Simulation summary

Task: estimate the PBEsol result for L12 MgAg3 ((001)-plane biaxial strain: -2.4%).
Answer: product of resistivity and electron mean free path in the ab plane 8.679 10⁻¹⁶ Ω m², ρ × λ parallel to the c axis 8.031 10⁻¹⁶ Ω m² and average in-plane stress (tensile positive) -2.026 GPa

Q: What does PBEsol give for L11 PtAg?
A: The product of resistivity and electron mean free path in the ab plane is 7.402 10⁻¹⁶ Ω m² and the ρ × λ parallel to the c axis is 13.72 10⁻¹⁶ Ω m².

Q: What does PBE give for AlB2-type MgB2 (-1.6% uniaxial deformation along [0001])?
A: The product of resistivity and electron mean free path in the ab plane is 8.697 10⁻¹⁶ Ω m², the ρ × λ parallel to the c axis is 9.904 10⁻¹⁶ Ω m², the E_strained − E_unstrained is 2.171 meV atom⁻¹ and the uniaxial tensile stress (negative in compression) is -4.665 GPa.

Task: estimate the PBE result for α-Zr in P63/mmc.
Answer: product of resistivity and electron mean free path in the ab plane 16.34 10⁻¹⁶ Ω m² and ρ × λ parallel to the c axis 10.53 10⁻¹⁶ Ω m²

Q: What does PBEsol give for Mo1 P3 Ta1 W1 in P-6?
A: The product of resistivity and electron mean free path in the ab plane is 20.30 10⁻¹⁶ Ω m², the ρ × λ parallel to the c axis is 16.85 10⁻¹⁶ Ω m², the polycrystalline Poisson's ratio ν (Hill average) is 0.249, the vL (polycrystal) is 6.377 km/s, the polycrystalline transverse sound velocity is 3.688 km/s and the θD from the mean sound velocity is 498.5 K.

Task: estimate the PBEsol result for Al2 Rh1 Ta1 in P4/mmm (in the unit cell of TaRhCo2).
Answer: product of resistivity and electron mean free path in the ab plane 8.182 10⁻¹⁶ Ω m² and ρ × λ parallel to the c axis 14.56 10⁻¹⁶ Ω m²

Q: What does PBEsol give for Hf1 N1 Nb1 in P3m1 (in the unit cell of HfMoN)?
A: The product of resistivity and electron mean free path in the ab plane is 30.58 10⁻¹⁶ Ω m² and the ρ × λ parallel to the c axis is 25.99 10⁻¹⁶ Ω m².

Task: estimate the TPSS result for Al2 Ru1 Ta1 in I4/mmm.
Answer: product of resistivity and electron mean free path in the ab plane 7.313 10⁻¹⁶ Ω m² and ρ × λ parallel to the c axis 6.590 10⁻¹⁶ Ω m²

Task: estimate the PBEsol result for ε-ZrH2 in I4/mmm.
Answer: product of resistivity and electron mean free path in the ab plane 19.91 10⁻¹⁶ Ω m² and ρ × λ parallel to the c axis 17.56 10⁻¹⁶ Ω m²

Task: estimate the LDA result for AlB2-type VB2 in P6/mmm (at 15 GPa).
Answer: product of resistivity and electron mean free path in the ab plane 7.263 10⁻¹⁶ Ω m² and ρ × λ parallel to the c axis 6.100 10⁻¹⁶ Ω m²

Task: estimate the PBEsol result for γ-TiAl in P4/mmm ((001)-plane biaxial strain: +3%).
Answer: product of resistivity and electron mean free path in the ab plane 8.096 10⁻¹⁶ Ω m², ρ × λ parallel to the c axis 10.88 10⁻¹⁶ Ω m², E_strained − E_unstrained 14.04 meV atom⁻¹ and average in-plane stress (tensile positive) 4.245 GPa

Task: estimate the r2SCAN result for RuIr in P-3m1.
Answer: product of resistivity and electron mean free path in the ab plane 4.910 10⁻¹⁶ Ω m² and ρ × λ parallel to the c axis 5.786 10⁻¹⁶ Ω m²

Task: estimate the r2SCAN result for Ir1 Mo1 in P-3m1.
Answer: product of resistivity and electron mean free path in the ab plane 5.985 10⁻¹⁶ Ω m² and ρ × λ parallel to the c axis 11.39 10⁻¹⁶ Ω m²

Task: estimate the PBEsol result for C1 Hf1 Mo1 in P3m1.
Answer: product of resistivity and electron mean free path in the ab plane 17.27 10⁻¹⁶ Ω m² and ρ × λ parallel to the c axis 21.12 10⁻¹⁶ Ω m²

Q: What does r2SCAN give for infinite-layer CaCuO2?
A: The product of resistivity and electron mean free path in the ab plane is 12.42 10⁻¹⁶ Ω m² and the ρ × λ parallel to the c axis is 941.5 10⁻¹⁶ Ω m².

Q: What does r2SCAN give for Ag1 Ru1 Ti1 W1 in P4mm?
A: The product of resistivity and electron mean free path in the ab plane is 11.86 10⁻¹⁶ Ω m² and the ρ × λ parallel to the c axis is 50.67 10⁻¹⁶ Ω m².

Q: What does PBEsol give for Al2 Au1 Cu1 in P3m1?
A: The product of resistivity and electron mean free path in the ab plane is 10.31 10⁻¹⁶ Ω m², the ρ × λ parallel to the c axis is 11.38 10⁻¹⁶ Ω m², the polycrystalline Poisson's ratio ν (Hill average) is 0.398, the vL (polycrystal) is 4.204 km/s, the polycrystalline transverse sound velocity is 1.734 km/s and the θD from the mean sound velocity is 236.2 K.

Q: What does r2SCAN give for kotulskite (PdTe) (-1.2% uniaxial deformation along [0001])?
A: The product of resistivity and electron mean free path in the ab plane is 12.16 10⁻¹⁶ Ω m², the ρ × λ parallel to the c axis is 6.989 10⁻¹⁶ Ω m², the E_strained − E_unstrained is 1.013 meV atom⁻¹ and the uniaxial tensile stress (negative in compression) is -1.235 GPa.

Task: estimate the PBEsol result for Au2 Cu1 In1 in P-6m2.
Answer: product of resistivity and electron mean free path in the ab plane 12.73 10⁻¹⁶ Ω m², ρ × λ parallel to the c axis 12.81 10⁻¹⁶ Ω m², polycrystalline Poisson's ratio ν (Hill average) 0.430, vL (polycrystal) 3.218 km/s, polycrystalline transverse sound velocity 1.124 km/s and θD from the mean sound velocity 147.8 K

Q: What does r2SCAN give for Mo1 Nb1 P3 Ta1 in P3m1?
A: The product of resistivity and electron mean free path in the ab plane is 17.15 10⁻¹⁶ Ω m², the ρ × λ parallel to the c axis is 24.18 10⁻¹⁶ Ω m², the polycrystalline Poisson's ratio ν (Hill average) is 0.237, the vL (polycrystal) is 6.809 km/s, the polycrystalline transverse sound velocity is 3.998 km/s and the θD from the mean sound velocity is 530.5 K.

Q: What does PBEsol give for C2 Mo1 Ta1 W1 in R3m?
A: The product of resistivity and electron mean free path in the ab plane is 10.21 10⁻¹⁶ Ω m², the ρ × λ parallel to the c axis is 13.08 10⁻¹⁶ Ω m², the polycrystalline Poisson's ratio ν (Hill average) is 0.302, the vL (polycrystal) is 6.083 km/s, the polycrystalline transverse sound velocity is 3.240 km/s and the θD from the mean sound velocity is 473.1 K.

Task: estimate the PBE result for MoP in P-6m2.
Answer: product of resistivity and electron mean free path in the ab plane 12.74 10⁻¹⁶ Ω m² and ρ × λ parallel to the c axis 9.040 10⁻¹⁶ Ω m²

Task: estimate the r2SCAN result for Mg1 Pd3 in I4/mmm.
Answer: product of resistivity and electron mean free path in the ab plane 16.18 10⁻¹⁶ Ω m² and ρ × λ parallel to the c axis 20.53 10⁻¹⁶ Ω m²

Task: estimate the r2SCAN result for TaNbC2 in P-6m2.
Answer: product of resistivity and electron mean free path in the ab plane 11.23 10⁻¹⁶ Ω m² and ρ × λ parallel to the c axis 6.488 10⁻¹⁶ Ω m²

Q: What does PBEsol give for hexagonal WC in P-6m2 (+1% biaxial strain in the (0001) plane)?
A: The product of resistivity and electron mean free path in the ab plane is 22.07 10⁻¹⁶ Ω m², the ρ × λ parallel to the c axis is 30.20 10⁻¹⁶ Ω m², the E_strained − E_unstrained is 5.821 meV atom⁻¹ and the average in-plane stress (tensile positive) is 8.814 GPa.

Q: What does PBEsol give for L12 ZrIr3 in Pm-3m ((001)-plane biaxial strain: +3%)?
A: The product of resistivity and electron mean free path in the ab plane is 8.258 10⁻¹⁶ Ω m², the ρ × λ parallel to the c axis is 7.117 10⁻¹⁶ Ω m², the E_strained − E_unstrained is 34.77 meV atom⁻¹ and the average in-plane stress (tensile positive) is 12.04 GPa.

Task: estimate the PBEsol result for Al1 N2 Nb1 in P3m1.
Answer: product of resistivity and electron mean free path in the ab plane 16.80 10⁻¹⁶ Ω m² and ρ × λ parallel to the c axis 16.12 10⁻¹⁶ Ω m²

Task: estimate the r2SCAN result for Li in Im-3m (-2.25% biaxial strain parallel to (111), zero out-of-plane strain).
Answer: product of resistivity and electron mean free path in the ab plane 9.329 10⁻¹⁶ Ω m², ρ × λ parallel to the c axis 9.449 10⁻¹⁶ Ω m², E_strained − E_unstrained 2.047 meV atom⁻¹ and average in-plane stress (tensile positive) -0.769 GPa

Q: What does r2SCAN give for B2 CuZn (+2% biaxial strain parallel to (111), zero out-of-plane strain)?
A: The product of resistivity and electron mean free path in the ab plane is 7.196 10⁻¹⁶ Ω m² and the ρ × λ parallel to the c axis is 7.136 10⁻¹⁶ Ω m².

Q: What does PBEsol give for AgAl3 in P-6m2?
A: The product of resistivity and electron mean free path in the ab plane is 7.816 10⁻¹⁶ Ω m² and the ρ × λ parallel to the c axis is 7.854 10⁻¹⁶ Ω m².

Task: estimate the PBEsol result for Ag1 Ti2 in I4/mmm.
Answer: product of resistivity and electron mean free path in the ab plane 16.14 10⁻¹⁶ Ω m² and ρ × λ parallel to the c axis 9.899 10⁻¹⁶ Ω m²

Task: estimate the r2SCAN result for In in I4/mmm ((001)-plane biaxial strain: +1.5%).
Answer: product of resistivity and electron mean free path in the ab plane 6.756 10⁻¹⁶ Ω m² and ρ × λ parallel to the c axis 7.714 10⁻¹⁶ Ω m²